DFT results

We ran PBEsol on NbRuP in Pnma (r2SCAN structure, axes b < a < c) and found that its product of bulk resistivity and electron mean free path for current along a, with constant mean free path is 36.0 ×10⁻¹⁶ Ω m², its ρ₀λ product along b (constant mean free path approximation) is 30.1 ×10⁻¹⁶ Ω m², its c-axis ρ₀λ figure of merit in the constant-mean-free-path approximation is 62.7 ×10⁻¹⁶ Ω m² and its resistivity scaling figure of merit ρλ (constant-λ approximation, from orientation-averaged σ) is 39.0 ×10⁻¹⁶ Ω m².
When a Ga atom (bonded to 6 O at 1.91 to 2.12 Å) in indium gallium oxide (amorphous, 2 In per 1 Ga) (defect-free, quenched sample 2) is calculated with r2SCAN with semicore states (remark: such values missed their lab check; a learned potential made the glass; the sign means little, as η is near 1), the ⁷¹Ga C_Q is 18.8 MHz.
We ran scalar-relativistic ωB97M-V on a single gas-phase pair of neutral Na and W atoms (lowest electronic state found, spin-unrestricted) (remark: unlike r2SCAN's) and found that its net unpaired electron count at an internuclear distance of 0.6 Å is 1 and its net unpaired electron count at an internuclear distance of 1.1 Å is 1.
We ran HSE06 on r2SCAN geometries on the 36 In atoms in amorphous phase of In-Ga-Zn-O with 3:1:2 cation stoichiometry (defect-free, quenched sample 1) (remark: such values missed their lab check, which had only other elements; a learned potential made the glass) and found that its average magnitude of the ¹¹⁵In quadrupole coupling constant C_Q over all In atoms is 227 MHz, its average magnitude of C_Q(¹¹⁵In) for the 19 In atoms bonded to 5 O is 237 MHz and its average magnitude of C_Q(¹¹⁵In) for the 15 In atoms bonded to 6 O is 205 MHz.
We ran ωB97M-V without VV10//ωB97X-D3(BJ) on gaseous AlBr3(C2H4) (name: tribromo(ethylene)aluminium) (remark: not checked against measurements) and found that its static electronic polarizability (α_xx + α_yy + α_zz)/3 is 16.8 Å3.
We ran rev-vdW-DF2 on the band of the antisymmetric deformation of SiH3 bonded to Ge (mixed with the antisymmetric deformation of SiH3 bonded to Si; 2 modes per cell) at the reacting site after the step Si2H6(g) → SiH3* + SiH3* (at neighbouring atoms of two dimers in one row (bare Si and bare Ge)) on Si (001) (2×1 phase, H-capped elsewhere) (2.4 nm² cell) (remark: the product may have lower forms) and found that its intensity-weighted ⟨ν̃_harm⟩ is 901 1/cm.
When gaseous Zn(CH2SiMe3) (name: (trimethylsilylmethyl)zinc) is calculated with ωB97M-V//ωB97X-D3(BJ) (remark: not checked against measurements), the adiabatic ionisation potential (AIP) is 6.90 eV.
We ran r2SCAN+rVV10 on the 8-cation-layer free-standing (-201) slab of C2/m θ-Al2O3 (indexed on a 11.8 × 2.9 × 5.6 Å cell, bare) (remark: not checked against measurements) and found that its in-plane surface stress τ in the direction of the 2.90 Å cell vector (positive in tension) is -4.10 N/m, its surface stress component perpendicular to the 2.90 Å axis (positive in tension) is -1.71 N/m and its shear surface stress along the 2.90 Å cell edge (absolute value) is 0.00 N/m.
When Ca-doped rutile TiO2 with 1 Ca replacing Ti and 1 O vacancy per 8 formula units (lowest arrangement found, stress-free, space group Cm, the ideal rutile cell's axes a ≤ b) is calculated with LDA (remark: the same calculation in r2SCAN+rVV10 missed its lab check; undoped rutile TiO2 comes out much too soft), the frequency of the soft mode polarized along a is 257 1/cm, the frequency of the b-polarised soft phonon is 257 1/cm, the wavenumber of the soft transverse optical phonon polarised along c is 247 1/cm, the fraction of the a-axis ionic permittivity due to the soft mode is 0.15, the soft-mode fraction of the ionic dielectric tensor component ε_ion,bb is 0.15 and the ratio of the soft-mode dielectric strength to the ionic permittivity along c is 0.16.
When a surface Ru atom (bonded to 6 Al and 4 Ru, and to Cl of the adsorbate; 0.2 Å above the adsorbate-free surface's top heavy atom; one of 4 alike) beside intact adsorbed NbCl5 on bare (110) face of RuAl (coverage 1.00 per nm²) is calculated with RPBE ΔSCF on r2SCAN+rVV10 geometries (remark: its lab check passed, but had no case like this; its calibration, in a metal, may not carry over; at best metastable, as a reacted form is lower), the BE(Ru 3d5/2) relative to the Fermi edge with single-line experimental calibration is 278.97 eV.
We ran transition-state theory on rev-vdW-DF2//r2SCAN+rVV10 on (cyclopentadienyl)tris(dimethylamido)hafnium adsorbed on a full inhibitor layer of butylamine (bound by BuNH2 → C4H10N* + ½ H2; 6.1 per nm²) on bare (110) face of tungsten (1.48 nm² cell, gas at 10 Pa) (remark: not checked against measurements; with estimated vibrations) and found that its log10 of the equilibrium fractional coverage by the intact molecule at 250 °C, ignoring reactions is -11.0.
When SiMe3(NHSiMe3) adsorbed on hydroxylated anatase TiO2(001), with 4.7 terminal OH per nm² (coverage 0.78 per nm², intact) is calculated with ωB97M-V//r2SCAN+rVV10 (remark: not checked against measurements; the real surface's reconstruction is left out), the adsorption energy, defined as E(adsorbate/surface) − E(surface) − E(free adsorbate) is -0.95 eV.
When a vacancy–fluorine defect pair (V_O–F_O) in rutile SnO2 in P42/mnm, tetragonal (in its lowest form at each charge) is calculated with HSE06 (remark: the pair may not be bound; not checked against measurements), the V_rel (q = +3, E_F = VBM) is 2.5 Å3, the V_rel (q = +3, E_F = CBM) is 29.0 Å3, the strain derivative of the defect formation energy, dE_f/dε, for biaxial tension in the (001) plane, q = +3, E_F at the VBM is 26 meV/%, the dE_f/dε for uniaxial stress ∥ [100] (ε > 0 in tension, q = +3, E_F = E_VBM, min. over orientations) is 3 meV/% and the strain coefficient of the formation energy (tension positive) for uniaxial loading along [100] with free lateral relaxation, most positive over orientations, charge +3, Fermi level at E_V is 8 meV/%.
We ran ωB97M-V//ωB97X-D3(BJ) on gas-phase cleavage of the parent ion CoCl(OH)⁺ into the fragment ion Co(OH)⁺ and atomic Cl (remark: not checked against measurements) and found that its dissociation energy at 0 K is 2.31 eV.
We ran r2SCAN+rVV10//PBE0-D3(BJ) on the gas-phase reaction TaCl3 → TaCl2 + Cl (remark: a ground state's spin is unsure) and found that its molar enthalpy of reaction at 298 K is 473.0 kJ/mol.
We ran r2SCAN on a platinum substitutional in Ir in Fm-3m, cubic and found that its defect relaxation volume (216-site supercell) is 1.1 Å3, its nearest defect atom–Ir distance is 2.74 angstrom and its Bader charge on the Pt point-defect atom is -0.17 e.
When a single gas-phase pair of neutral N and Sb atoms (lowest electronic state found, classical scattering by the repulsive part of the potential, by centre-of-mass energy) is calculated with scalar-relativistic Hartree-Fock (remark: not checked against measurements), the elastic momentum-transfer cross section Q_m at 100 eV is 3.12 Å², the elastic momentum-transfer cross section Q_m at 300 eV is 1.76 Å², the elastic momentum-transfer cross section Q_m at 1000 eV is 0.849 Å² and the elastic momentum-transfer cross section Q_m at 3000 eV is 0.376 Å².
When the reaction Zr* + 4 F* + PMe3(g) → Zr vacancy + ZrF4(PMe3)(g) at a top Zr atom (originally bonded to already come out onto the surface, 6.4 Å from its site, and has 6 F) on fluorinated m-ZrO2(-111) with 18.0 F/nm² (in a rebuilt form of the surface, 1.33 nm² cell) is calculated with rev-vdW-DF2//r2SCAN+rVV10 (remark: not checked against measurements; the surface has many rebuilt forms, and lower ones may exist; the surface is metastable, as it has a lower form), the ΔE_rxn per atom removed (overall reaction) is 1.22 eV.
We ran r2SCAN+rVV10 on layered hexagonal (held flat) GaN with Gd on 16.7% of the cation sites (clamped to the wurtzite phase's (0001) plane at +2% biaxial strain, one quasi-random Ga40Gd8N48 cell) (remark: not checked against measurements) and found that its cell parameter a is 3.356 angstrom and its c-axis lattice parameter is 4.972 angstrom.
We ran DD-PBE0 on HSE06 geometries on an interstitial hydrogen atom in low quartz (SiO2) (charge 0, spin 1/2, about C2 symmetry, nucleus: Si with 4 O at 1.61 to 1.62 Å, 2.47 Å from the atom with the most spin, mean of 2 alike) (remark: this charge is never the stable one; the isotropic part lacks core polarization) and found that its isotropic hyperfine constant a(²⁹Si) is 3.96 MHz and its anisotropic ²⁹Si hyperfine constant b (A∥ = a + 2b) is -0.60 MHz.
When one H2O molecule in glassy HfAl2O5 is calculated with rev-vdW-DF2 on r2SCAN+rVV10 geometries (remark: not checked against measurements; a learned potential made the glass; for the intact gas, which may also react with the glass; may be too low, as a cell with no path isn't counted; in some cells the gas reacts beyond the saddle), the median activation energy of permeability for 2 model cells (peak of the lowest-barrier path across the glass, gas-phase reference) is 1.84 eV.
When N2H4 adsorbed on Ge(100)-(2×1), with one H on each dimer atom (coverage 0.78 per nm², intact) is calculated with r2SCAN+rVV10, the surface distortion energy is 0.01 eV, the ΔE_def of the adsorbate is -0.01 eV, the interaction energy of the deformed adsorbate and surface is -0.33 eV, the nonlocal dispersion contribution to the adsorption energy is -0.17 eV, the zero-point vibrational energy difference upon adsorption is 0.03 eV and the highest normal-mode wavenumber of the adsorbate in the harmonic approximation is 3530 1/cm.
We ran LAK on r2SCAN geometries on zinc-blende SiC (3C, F-43m) containing 4.5×10²⁰ Al atoms/cm³ in place of 0.926% of the C atoms (periodic array of neutral dopants, at the undoped r2SCAN lattice, no spin-orbit coupling) (remark: not checked against measurements) and found that its Al-projected weight of the conduction-band edge is 1.0 % and its energy of the minority-spin conduction band edge relative to the majority-spin edge is 0.008 eV.
When a Zn atom (bonded to 4 O; 3.75 Å from the defect) at an O vacancy holding two H (charge +2; as one H on metal and a hydroxyl; the missing O was bonded to 1 Ga and 3 Zn; nearest metals Ga at 1.7 Å, Zn at 2.0 Å, Zn at 2.1 Å, Zn at 2.4 Å and Ga at 3.3 Å) in amorphous phase of In-Ga-Zn-O with 1:3:6 cation stoichiometry is calculated with r2SCAN (remark: not checked against measurements; a learned potential made the glass; includes a lasting rearrangement of the glass; without the cell's charged background, about 0.2 eV higher per unit of positive charge; with the core hole its sign may differ), the Zn 1s XPS binding energy shift (initial-state approximation) referenced to the mean of all Zn sites in the defect-free film is -0.07 eV and the initial-state chemical shift of the Zn 1s XPS binding energy from the same atom's defect-free value is 0.47 eV.
We ran PBEsol ΔSCF on r2SCAN+rVV10 geometries on a surface Si atom (bonded to 4 N; 3.6 Å below the adsorbate-free surface's top heavy atom) beside intact adsorbed Ti(NMe2)4 on amorphous Si3N4 with 4.3 NH2 and 4.3 NH per nm² (coverage 0.86 per nm²) (remark: its lab check passed, but had no case like this; one small patch, and a learned potential made the glass; the surface is metastable, as it has a lower form; partly dissociated, with a bond stretched by over 18%; a bond of the surface opens) and found that its Si 2p3/2 core-level binding energy (CLBE, from the surface's pre-adsorption vacuum level, aligned to one measured peak) is 105.18 eV and its Si 2p3/2 chemical shift referenced to the substrate's own Si 2p3/2 line is 0.07 eV.
When initially bare Si0.5Ge0.5(100), with buckled dimers (p(2×2)), after adsorbing 0.8 HCl per nm² (1.23 nm² cell) is calculated with r2SCAN+rVV10 (remark: one random arrangement of the alloy), the mean Bader charge of added H bonded to 1 Ge is -0.29 e and the d(H-Ge), mean for added H bonded to 1 Ge is 1.534 angstrom.
When an O atom (bonded to 1 In and 2 Ga; 2.60 Å from the defect) at interstitial H (charge -1; as H on metal; nearest metals In at 1.8 Å, Ga at 2.1 Å, Ga at 2.6 Å, Ga at 2.8 Å and Ga at 2.8 Å) in a-InGaZnO4 obtained at a quenching rate of 3 K ps⁻¹ is calculated with HSE06 on r2SCAN geometries (remark: such values missed their lab check; a learned potential made the glass; usually not the lowest form at this charge; includes a lasting rearrangement of the glass), the ¹⁷O QCC (C_Q) is -4.11 MHz.
When the gas-phase reaction [Zr(vinyl)4]2 → 2 Zr(vinyl)4 is calculated with a collision-limit estimate on ωB97M(2)//PBE0-D3(BJ) (remark: not checked against measurements), the upper-limit estimate of log10(k_∞ / s⁻¹) at T = 200 °C is 12.1.
We ran CCSD(T)//ωB97X-D3(BJ) on the gas-phase bond fission of HCO yielding CO + H (remark: not checked against measurements) and found that its 0 K bond dissociation energy is 0.59 eV.
We ran PBE0-D3(BJ)//ωB97X-D3(BJ) on the gas-phase dissociative ionization e⁻ + Ta(CH2Ph)Cl4 → Ta(CH2Ph)Cl3 + Cl⁺ + 2 e⁻ (remark: not checked against measurements) and found that its thermodynamic threshold (T = 0 K) is 16.73 eV.
When the gas-phase reaction Sb(iBu)Cl2 → SbCl2 + iBu is calculated with a collision-limit estimate on ωB97M-V//PBE0-D3(BJ) (remark: not checked against measurements), the upper-limit estimate of log10(k_∞ / s⁻¹) at T = 200 °C is -6.6, the upper-limit estimate of log10(k_∞ / s⁻¹) at T = 300 °C is -1.9 and the upper-limit estimate of log10(k_∞ / s⁻¹) at T = 400 °C is 1.3.
We ran r2SCAN + SOC on CdPdLa in P-62m, hexagonal (r2SCAN structure) and found that its Fermi velocity averaged over the Fermi surface is 4.07 ×10⁵ m/s.